Computed values

Within PBEsol, trigonal BaFeRuO6 (P312, trigonal) (remark: doubtful) is found to have a bulk modulus of 103 GPa. Within PBEsol, Rh2PtGa (P4/mmm) is found to have a bulk modulus of 247 GPa. Within HSE12s, rhombohedral CoNiSn4 (R-3m, rhombohedral) is found to have a bulk modulus of 101 GPa. cubic Sc4P3Se (Pm-3m, cubic) was studied in PBEsol, where its bulk modulus equals 103 GPa. Within PET-OMat-S (machine-learned potential), LuSc2In2N5 (Imm2) is found to have a bulk modulus of 178 GPa. Within PET-OMat-S (machine-learned potential), TaMo2 (P4/mmm) is found to have a bulk modulus of 233 GPa. Within r2SCAN, trigonal YTi2Al9 (P-3m1, trigonal) is found to have a bulk modulus of 102 GPa. Within PBEsol, hexagonal Zr3IrCoNiAl3 (P-6, hexagonal) is found to have a bulk modulus of 161 GPa. tetragonal Ru3CdSiGe (I4/mmm, tetragonal) was studied in PBEsol, where its bulk modulus equals 206 GPa. Within PBEsol, Mg2RhIn3 (R-3m) is found to have a bulk modulus of 75 GPa. Within PET-OMat-S (machine-learned potential), Hf2MnRu (Fm-3m) is found to have a bulk modulus of 168 GPa. Within SevenNet-0 (machine-learned potential), cubic TiCu2Zn (F-43m, cubic) is found to have a bulk modulus of 147 GPa. orthorhombic ScGaAlN3 (Imm2, orthorhombic) was studied in PET-OMAD-S (machine-learned potential), where its bulk modulus equals 219 GPa. rhombohedral Ti2SiN (R3m, rhombohedral) was studied in PBEsol, where its bulk modulus equals 195 GPa. triclinic As2OS2 (P1, triclinic) was studied in HSE06+D3(BJ), where its bulk modulus equals 21 GPa. tetragonal Be2CuGaS4 (I-42m, tetragonal) was studied in PBEsol, where its bulk modulus equals 93 GPa. Within r2SCAN, monoclinic MgZn3Cl8 (C2, monoclinic) is found to have a bulk modulus of 9 GPa. Within WC, tetragonal Rb2KTeH (P4/mmm, tetragonal) is found to have a bulk modulus of 15 GPa. Within PBEsol, rhombohedral MgCdSn2O6 (R3, rhombohedral) is found to have a bulk modulus of 167 GPa. Within PET-OMAD-S (machine-learned potential), orthorhombic GaInNAs (Pmn21, orthorhombic) is found to have a bulk modulus of 90 GPa. tetragonal MgHgGe2P4 (I-4, tetragonal) was studied in PET-MAD-S 1.6+D3(BJ) (machine-learned potential), where its bulk modulus equals 72 GPa. Within MACE-MPA-0 (machine-learned potential), tetragonal WCo2Cu (I4/mmm, tetragonal) is found to have a bulk modulus of 246 GPa. tetragonal RhCu2Mg3 (P4/mmm, tetragonal) was studied in PBEsol, where its bulk modulus equals 89 GPa. Within r2SCAN, tetragonal Si7Ge (I-42m, tetragonal) is found to have a bulk modulus of 94 GPa.